compound	space group	method	result
Ba2Pa2O7	Imma	r2SCAN shifted to the HSE06 gap+SOC	photon energy hν at the 1 per micron onset of direct absorption 5.17 eV; calculated energy difference ΔE (absorption onset minus band gap) 0.68 eV; photon energy hν at the 10 per micron onset of direct absorption 5.97 eV; α_dir(589 nm) 0.00 per μm; ideal PCE at 0.5 μm absorber thickness (direct transitions only) 0.0 %
trigonal As1 Ga1 Ge1 Se1	P3m1	r2SCAN+rVV10 shifted to the HSE06 gap	calculated energy difference ΔE (absorption onset minus band gap) 0.29 eV; photon energy hν at the 10 per micron onset of direct absorption 2.44 eV; α_dir(589 nm) 2.1 per μm; ideal PCE at 0.5 μm absorber thickness (direct transitions only) 24.4 %
tetragonal La1 Pt2 Sc2	I4/mmm	r2SCAN meta-GGA	V/N 22.9 A^3/atom
hexagonal Nb2 Ni1 V3	P6_3/mmc	r2SCAN meta-GGA	ε_1 at 633 nm 1.1; absorptive part ε_2 of the complex permittivity for 633 nm light 31
orthorhombic Y1 Zn3	Pnma	r2SCAN meta-GGA	ε_1 at 633 nm -1.7; absorptive part ε_2 of the complex permittivity for 633 nm light 20
trigonal Cl6 K1 Na1 Pu1	P-31c	HSE06 hybrid DFT	calculated minimum direct band gap 2.91 eV
Na2Cr2AsSe6	C2/m	r2SCAN meta-GGA	DOS-weighted average of E − E_VBM over occupied Se 4p states -2.57 eV
orthorhombic Ag1 La4 O1 Sn1	Cmcm	r2SCAN meta-GGA	tin 5s occupation number per atom 1.4; occupied Sn 5s band center relative to the Fermi level -7.04 eV; tin 5p occupation number per atom 3.1; occupied Sn 5p band center relative to the Fermi level -1.67 eV; oxygen 2p occupation number per atom 4.7; occupied O 2p band center relative to the Fermi level -5.27 eV
orthorhombic Au4 Ca2 Pd3	Fmmm	r2SCAN meta-GGA	Bader partial charge averaged over Ca sites 1.45 e; Bader partial charge averaged over Pd sites -0.32 e; Bader partial charge averaged over Au sites -0.48 e
orthorhombic Ba4 Cu3 In1	Pmm2	r2SCAN meta-GGA	elastic stiffness constant C44 7.3 GPa; elastic stiffness constant C55 10.3 GPa; elastic stiffness constant C66 3.7 GPa
tetragonal K2 N4 P1 Ta1	I-4	HSE06 hybrid DFT	calculated minimum direct band gap 4.09 eV; calculated E_gap with SO coupling 4.08 eV; calculated SOC-corrected minimum direct gap 4.08 eV
monoclinic Au3 N3 Ti4 Zr2	C2/c	r2SCAN meta-GGA	electric field gradient (EFG) V_zz at zirconium nuclei 3.84 ×10²¹ V/m²; Zr quadrupolar asymmetry parameter η_Q 0.32; modulus of the zirconium nuclear quadrupole coupling e²Qq/h 16.3 MHz; highest pure quadrupole resonance frequency of zirconium 4.80 MHz